Calculated properties

formula & space group & system & functional & κ$_{L}$ along a in a single 100 nm grain [W/(m K)] & single-grain lattice thermal conductivity κ$_{l}$ (b axis, 100 nm grain) [W/(m K)] & intragranular κ$_{lat}$ along the c axis (grain size 100 nm) [W/(m K)] \\
\hline
GaRhSe$_{3}$ & Pnma & T = 600 K & r2SCAN+rVV10 & 1.3 & 7.1 & 1.5 \\
Nb2Ir2GaSb & I-42d & at 600 K & r²SCAN & 6.0 & 6.0 & 5.4 \\
KS$_{4}$SiYb & P2$_{1}$ & T = 300 K & r²SCAN & 1.1 & 0.90 & 0.45 \\
O$_{6}$SnSr$_{2}$Zr & P2$_{1}$/c & T = 300 K & r²SCAN & 3.1 & 3.1 & 3.1 \\